At the r2SCAN+rVV10 level, the reaction SiH3Cl(g) → SiH2Cl* + H* (dissociative adsorption) at the two atoms of one dimer (bare Ge and bare Ge) on otherwise Cl-passivated Ge(001)-2×1 surface (surface cell area 2.56 nm²) shows a transition-state interatomic distance of the Si–Ge bond made in the reaction of 2.73 angstrom, a transition-state interatomic distance of the H–Ge bond made in the reaction of 1.64 angstrom, a TS bond length of the Si–H bond that is cleaved of 1.85 angstrom and a lower-bound estimate of the transition structure's imaginary frequency of 196 cm⁻¹.